HfZr2TiO8 in #121, +3% uniaxial strain along [100]
functional: mBJ
average electron effective mass: 3.66 m_0

monoclinic HfO2 in #14, -1% biaxial strain in the (100) plane
functional: GGA-PBE
average electron effective mass: 1.52 m_0

NbOCl3 in P-421m, +3.6% uniaxial strain along [100], other dimensions held
functional: rev-vdW-DF2
remark: doubtful: the differences between the cells may be largely numerical noise or rounding
average electron effective mass: 6.03 m_0

CSi11 in C2
functional: GFN1-xTB (tight binding)
remark: doubtful
average electron effective mass: 0.52 m_0

Ge5SiN8 in #216, +4.5% uniaxial strain along [111]
functional: GLLB-SC
average electron effective mass: 0.27 m_0

Al2PAs in #31
functional: r²SCAN+D3(BJ)-ATM
remark: doubtful
average electron effective mass: 0.32 m_0

PbCd3Te4 in #160
functional: GGA-PBEsol
average electron effective mass: 0.16 m_0

Sc2GaAlS6 in #146
functional: GGA-PBEsol
average electron effective mass: 1.05 m_0

MgCd2SSe2 in #164
functional: GGA-PBE
average electron effective mass: 0.22 m_0

cubic LaAlO3 in Pm-3m, +1% biaxial strain in the (001) plane, other dimensions held
functional: GGA-PBE
average electron effective mass: 0.56 m_0

In2GaYN4 in #6, +1% uniaxial strain along [001]
functional: GGA-PBEsol
average electron effective mass: 0.12 m_0

LiICl2 in #166
functional: SCAN
average electron effective mass: 1.74 m_0

SrPbTi2O6 in #25, +3% shear strain between [001] and [100]
functional: GGA-PBEsol
remark: doubtful
average electron effective mass: 0.70 m_0

LaBiV2O8 in I-4m2
functional: GGA-PBEsol
remark: doubtful
average electron effective mass: 1.46 m_0

NaInW2O8 in #3
functional: GGA-PBEsol
remark: doubtful
average electron effective mass: 3.32 m_0

Zr3Ge3N8 in #5, -1% biaxial strain in the (100) plane
functional: r²SCAN
average electron effective mass: 0.72 m_0